{"formula": "BiPd", "sg": "P63/mmc", "xc": "PW91", "remark": "doubtful: it includes the strain energy of another functional's geometry", "heat of formation [eV atom⁻¹]": -0.3}